First-principles data

α-cristobalite SiO2(101) surface with 4.9 single silanol groups per nm², band of the Si-O stretch of OH bonded to Si (mixed with the bend of OH bonded to Si; motion of the slab's own bonds; the lower in wavenumber of 2 such; 3 modes per cell) at the reacting site before the step Sn-O-H* + HfCl4 → Sn-O-HfCl3* + HCl (earlier: SnCl4 binds at O-H and loses Cl as HCl, then H2O replaces the grafted group's Cl with OH, releasing HCl (three times)), cell covering 1.6 square nanometres by r2SCAN+rVV10 (remark: such values missed their lab check in r2SCAN+rVV10) => intensity-weighted mean harmonic frequency 911 1/cm, harmonic frequency with H replaced by D 834 1/cm